Calculated properties

With DFT (PBEsol), we obtain for Cu2GaBS4 (I-4) (on the lattice of Cu2GaBSe4) a theoretical band gap of 0.78 eV. With DFT (PBEsol), we obtain for Sr2HfTiO6 (Amm2) a bulk modulus of 152 GPa. With DFT-LDA, we obtain for Al3PSb2 (I-4m2, no. 119) an energy of formation of -0.24 eV per atom. With DFT (PBE), we obtain for Ho2CoSi2 (C2/m, no. 12) an energy of formation of -0.77 eV per atom. With DFT (PBEsol), we obtain for titanium orthosilicate (F-43m, no. 216) (at 2 GPa) a theoretical band gap of 4.19 eV. Calculations on CdSiAsCl (P3m1, no. 156) with rev-vdW-DF2 (remark: doubtful) yield a density of states within about 0.2 eV of the Fermi level of 0.241 states/eV per atom. Calculations on GaIn3N4 (P-43m, no. 215) with SevenNet-l3i5 (machine-learned potential) yield a lowest optical phonon at the zone centre (negative if imaginary) of 116.9 cm⁻¹. Calculations on palladium monoselenide (Fm-3m, no. 225) with SCAN yield a density of states within about 0.2 eV of the Fermi level of 0.531 states/eV per atom and a mean Fermi velocity of 9.943 10⁵ m/s.